Cu(P(CH3)3) adsorbed on Al/Cu-terminated θ-CuAl2(101)
functional: optB88-vdW//rev-vdW-DF2
remark: the same calculation in rev-vdW-DF2 missed its lab check
formation energy relative to Cu(s), CH$_4$(g), PH$_3$(g) and H$_2$(g): -0.16 eV

a Ga vacancy near the interface of SiO2 on GaN(1-100), 3.4 Å into the GaN from interface 2, at a site bonded to 4 N, Fermi level at the VBM of GaN, against α-Ga
functional: r²SCAN
remark: one site in one model; the defect moves or rebonds away from this site; not checked against measurements
formation energy, charge state +3: 6.77 eV
formation energy, charge state +2: 7.18 eV

CH$_2$CH$_2$OH adsorbed on Mo(110) with a precoverage of 3.6 PF$_3$ nm⁻², 1.12 nm² cell
functional: RPBE//rev-vdW-DF2
remark: the same calculation in rev-vdW-DF2 missed its lab check on clean surfaces
energy of formation from CH$_4$(g), H$_2$O(g) and H$_2$(g): 1.87 eV
weakening of adsorption relative to the clean surface (positive if weaker): -0.33 eV

CH3CCHC(CH2)O adsorbed on Al-terminated NiAl(100)
functional: RPBE//rev-vdW-DF2
remark: the same calculation in rev-vdW-DF2 missed its lab check
energy of formation from CH$_4$(g), H$_2$O(g) and H$_2$(g): 4.84 eV